Calculated properties

amorphous In-Ga-Zn oxide (In:Ga:Zn = 1:1:4), O atom (bonded to 1 Ga and 2 Zn; 2.89 Å from the defect) (the lower in coupling of 2 such) at interstitial H (charge -1; as H on metal; nearest metals Zn at 1.6 Å, Ga at 2.2 Å, Ga at 2.6 Å, Ga at 3.0 Å and Zn at 3.1 Å) by r²SCAN (remark: such values missed their lab check; a learned potential made the glass; usually not the lowest form at this charge; includes a lasting rearrangement of the glass) -> ¹⁷O QCC (C_Q) 4.60 MHz, quadrupolar asymmetry 0.61
aqueous Si(SiH3)3–F + H3O⁺ acid hydrolysis reaction (Si–F cleavage, cluster model of Si following a halogen etch), with 4 extra explicit water molecules and 1 M etchant, via an associative route by ωB97M-V/SMD//B3LYP-D4 (remark: this method missed its lab check; the change with temperature is unreliable; rough, as its top isn't a saddle; probably too high, as the hydronium must stay beside the bond) -> Gibbs free energy of activation ΔG‡ at 80 °C for the greatest climb from the reactants or any previously reached minimum 78.0 kJ mol⁻¹, log10 of the pseudo-first-order Eyring rate constant per bond in s⁻¹ at 80 °C and 1 mol/L etchant 1.3, Gibbs free energy of activation ΔG‡ at 160 °C for the greatest climb from the reactants or any previously reached minimum 90.4 kJ mol⁻¹, log10 of the pseudo-first-order Eyring rate constant per bond in s⁻¹ at 160 °C and 1 mol/L etchant 2.1
the reaction CH3O* → HCHO* + H* on Hf/N-terminated HfN(100) by r²SCAN+rVV10//rev-vdW-DF2 (remark: the same calculation in rev-vdW-DF2 missed its lab check) -> Ea from the adsorbed reactant 1.44 eV
hexagonal La2O3, complex formed by an O vacancy defect and N replacing O, charge 0, spin 1/2, on the O site with 6 La at a mean 2.73 Å and the O site with 4 La at a mean 2.39 Å, about Cs symmetry, nucleus: N with 4 La at 2.33 to 2.41 Å, part of the defect, 4.62 Å from the atom with the most spin by HSE06 -> ¹⁴N Fermi contact hyperfine constant 0.86 MHz, ¹⁴N dipolar HFCC A_dip (A∥ = A_iso + 2A_dip) 0.33 MHz, ¹⁴N nuclear quadrupole coupling constant 0.83 MHz, η_EFG 0.30, Voronoi spin population of the atom 0.026 electrons, p-orbital spin population in the atom's PAW sphere 0.001 electrons
gaseous Ni(OH)(dmamp), name: (1-dimethylamino-2-methyl-2-propoxo)(hydroxo)nickel by G0W0@ωB97X-D3(BJ)//ωB97X-D3(BJ) (remark: not checked against measurements) -> binding energy of occupied level 1, counted from the highest, with levels of like energy grouped 8.7 eV, binding energy of occupied level 2, counted from the highest, with levels of like energy grouped 9.1 eV, binding energy of occupied level 3, counted from the highest, with levels of like energy grouped 9.2 eV, binding energy of occupied level 4, counted from the highest, with levels of like energy grouped 9.3 eV, binding energy of occupied level 5, counted from the highest, with levels of like energy grouped 9.8 eV, binding energy of occupied level 6, counted from the highest, with levels of like energy grouped 9.9 eV
gas-phase adduct of Pt(CH3)2(CO) with Cl2 preceding oxidative addition to form Pt(CH3)2Cl2(CO), calculated as a singlet by ωB97X-D3(BJ) -> scissile Cl–Cl bond distance 1.99 Å, Mayer index for the Cl–Cl bond that undergoes scission 1.06, Pt–Cl bond length (shorter bond formed by the reaction) 2.44 Å, Pt-Cl Mayer index, shorter of the reaction's new bonds 0.31, Pt···Cl separation for the longer bond made in the reaction 3.72 Å, Mayer bond order (MBO) of the longer Pt–Cl bond made in the reaction 0.02
amorphous 3:1:1 indium-gallium-zinc oxide, O atom (bonded to 3 In and 1 Zn; 3.18 Å from the defect) at an O vacancy (charge 0; the missing O was bonded to 2 In and 2 Zn; nearest metals Zn at 1.4 Å, Zn at 1.5 Å, In at 2.4 Å, In at 2.6 Å and Zn at 3.6 Å) by HSE06 on r²SCAN geometries (remark: such values missed their lab check; a learned potential made the glass) -> ¹⁷O QCC (C_Q) -2.31 MHz
reaction I2* → 2 I* on Si-terminated MnP-type RhSi(011) (axes b < a < c) precovered with 17.7 F per nm², cell cross-section 1.58 nm^2 by r²SCAN+rVV10//rev-vdW-DF2 (remark: the same calculation in rev-vdW-DF2 missed its lab check on clean surfaces' barriers; the surface itself rearranges; the layer rearranges into a lower form than its reference; may include a further rebuilding of the surface; only an estimate, as no saddle converged) -> apparent activation barrier, referenced to the gas-phase reactant 2.22 eV
reaction Ir(MeCp)(cod)* + O* → Ir(cod)* + cyclo[C(CH3)CH(O)CHCHCH]* on Ir(100), cod: 1,5-cyclooctadiene by rev-vdW-DF2 (remark: this method puts whole depositions too far uphill) -> energy of reaction with all species adsorbed separately -3.31 eV
Lu-substituted polar orthorhombic HfO2 with Lu on 6.25% of cation sites and 1.56% of the O sites vacant to compensate it, in-plane lattice fixed to the polar phase's (001) plane at -2% biaxial strain, most stable orientation of this phase, one Hf30Lu2O63 special quasirandom structure by r²SCAN+rVV10 -> mean Bader charge on Lu atoms 2.20 e, mean Bader charge on Hf atoms 2.73 e, mean Bader charge on O atoms -1.37 e
m-HfO2, La replacing Hf, charge +2, spin 3/2, about C1 symmetry, nucleus: O with 1 O at 2.09 Å and 4 Hf at 2.20 to 2.45 Å, 8.04 Å from the atom with the most spin by HSE06 (remark: a lower, rearranged state exists) -> smallest-magnitude principal value of the ¹⁷O hyperfine tensor -0.18 MHz, ¹⁷O HFC principal value Aii (second largest in magnitude) -0.49 MHz, ¹⁷O HFC principal value Aii (greatest in magnitude) -74.3 MHz, core correction A1c to the ¹⁷O Fermi-contact hyperfine coupling 21.1 MHz
RuTi (Pm-3m), Zn migration by the vacancy mechanism, on Ru's site, paired with a vacancy of Ru, rich limits set by the pure elements or spontaneous vacancies, ignoring other compounds by r²SCAN (remark: this method missed its lab check; an upper bound; diffusion in real samples may be far faster) -> diffusion activation energy at the equilibrium vacancy concentration under Ru-rich conditions 7.05 eV, diffusion activation energy at the equilibrium vacancy concentration under Ti-rich conditions 5.36 eV
Ge, substitutional Fe, at the measured lattice, charge -2, spin 2, about D2d symmetry, nucleus: Ge with 4 Ge at 2.44 to 2.45 Å, 6.18 Å from the atom with the most spin, mean of 8 alike by HSE06 (remark: the isotropic part lacks core polarization) -> germanium-73 hyperfine tensor eigenvalue closest to zero -1.91 MHz, ⁷³Ge hyperfine principal value A2 (ordered by magnitude) -1.94 MHz, principal ⁷³Ge HFCC of greatest magnitude -2.31 MHz
wz-GaN:Be,Ge with 25% Be and 25% Ge as percentages of all cation sites, zero stress, one Ga24Be12Ge12N48 special quasirandom structure (SQS) by r²SCAN (remark: the same calculation in r2SCAN+rVV10 missed its lab check) -> ε∞ (E ⊥ c) 5.26, εzz^∞ (z ∥ c) 5.42
(Nd, Al) co-substituted perovskite BaTiO3 (3 Nd on Ba sites and 3 Al on Ti sites per 8 formula units), single quasirandom supercell with P1 symmetry at zero stress by r²SCAN+rVV10 (remark: not checked against measurements) -> average Al bond length 1.946 Å, d_min of Al bonds 1.909 Å, effective CN of Al atoms 6, max. Al displacement from ideal site 0.03 Å, max. O displacement from ideal site 0.18 Å
Ga vacancy near the pseudomorphic In0.5Ga0.5As/InP(001) interface, 2.3 Å deep in In0.5Ga0.5As, measured from interface 1, 4-fold coordinated by As by HSE06 (remark: one site in one model; one charge is only metastable; the defect moves or rebonds away from this site; not converged with the cell's size; this method missed its lab check; includes rebonding) -> mass-weighted displacement ΔQ between charge states +1 and -2 20.9 amu^½ Å
amorphous In-Ga-Zn oxide (In:Ga:Zn = 2:1:2), O atom (bonded to 1 In, 1 Ga and 2 Zn at 1.87 to 2.19 Å), defect-free, quenched sample 7 by r²SCAN (remark: such values missed their lab check; a learned potential made the glass) -> ¹⁷O QCC (C_Q) 2.15 MHz, quadrupolar asymmetry 0.74
reaction Rh(C2H4)2(acac)* → Rh(CH3C(O)CHC(CH2)O)(C2H4)2* + H* on Rh(111) precovered with 15.9 Zn per nm², 1.57 nm² cell, acac: acetylacetonate by optB88-vdW//rev-vdW-DF2 (remark: the same calculation in rev-vdW-DF2 missed its lab check on clean surfaces' barriers) -> Ea from the adsorbed reactant 1.52 eV, apparent activation barrier, referenced to the gas-phase reactant 0.50 eV
bimolecular gas-phase exchange Ti(CH3)3Cl + Al(CH3)3 → Ti(CH3)4 + Al(CH3)2Cl by PW6B95-D3(BJ) on a saddle from the learned potential OrbMol-v2 (remark: not checked against measurements; DFT didn't confirm this saddle) -> relative electronic energy ΔE of the singlet TS (separated reactants as zero) -51.1 kJ mol⁻¹
Mo (Im-3m), cleavage through a sheet of Rh on Mo sites in the (100) plane, 2.52 Rh per nm² or 1 per 4 primitive cells of the plane, neutral cell, cut between atomic planes 1.58 Å apart, with Rh in the crystal before cleaving by r²SCAN (remark: r2SCAN probably overstates the clean faces' magnetism) -> Bader charge on Rh -0.95 e, shortest Rh-Mo interatomic distance 2.763 Å, length increase ΔL perpendicular to the sheet -0.03 Å
gas-phase ligand exchange via proton transfer Rh(CH2CHCH2)(CO)2 + CH3C(O)OH → Rh(CH3C(O)O)(CO)2 + CH3CHCH2 by PBE0-D3(BJ)//ωB97X-D3(BJ) (remark: the same calculation in ωB97M-V missed its lab check on transition metals' reaction enthalpies) -> reaction enthalpy ΔHr (298 K) -2.7 kJ mol⁻¹
reaction AlH(CH3)2Cl* → AlH(CH3)Cl* + CH3* on Al/Cu-terminated η2-CuAl(001) (axes b < c < a) by optB88-vdW//rev-vdW-DF2 (remark: this method puts whole depositions too far uphill) -> energy of reaction with all species adsorbed separately -0.34 eV
CaSi2 (R-3m, rhombohedral), complex formed by a Ca vacancy defect and interstitial N, in a hole beside the vacant site by r²SCAN (remark: not checked against measurements; probably only metastable against splitting into two defects) -> relative formation energy of N (most stable site = 0) under extreme Ca-rich conditions, at which a native defect forms at no energy cost 3.50 eV, relative formation energy of N (most stable site = 0) under extreme Si-rich conditions, at which a native defect forms at no energy cost 0.69 eV, formation energy above that of the most favorable N site, for chemical potentials at the middle of their allowed range 2.09 eV
wurtzite Al0.75Sc0.25N with As on 8.33% of the anion sites, stress-free, one quasi-random Al36Sc12N44As4 cell, uniform polarization reversal through the layered hexagonal structure by r²SCAN+rVV10 (remark: this method missed its lab check; real films switch at far lower fields) -> intrinsic coercive field from the maximum slope of the switching path, forward 25.3 MV/cm, intrinsic coercive field from max. dE/dP along the path, backward switching 23.6 MV/cm